formula; method; remark; result
InGaO₃(112̄0)/BaSnO₃(110) stack, lattice match 2; r²SCAN+rVV10; -; "ideal work of separation 1.82 J/m²; minimum distance across the interface d_min 1.88 Å; interfacial dipole -0.473 eV"
ScPdSb(110)/TiO₂(110) [P4₂/mnm] stack; r²SCAN+rVV10; -; "ideal work of separation 1.73 J/m²; minimum distance across the interface d_min 1.95 Å; interfacial dipole -0.785 eV"
ScRh₃(100)/NaYS₂(101̄4) stack; r²SCAN+rVV10; this method failed a lab check: work of separation; ideal work of separation 2.16 J/m²
Sr₄P₂O(001)/Ca₄P₂O(001) stack; r²SCAN+rVV10; -; "ideal work of separation 0.854 J/m²; minimum distance across the interface d_min 2.92 Å; interfacial dipole -0.0794 eV"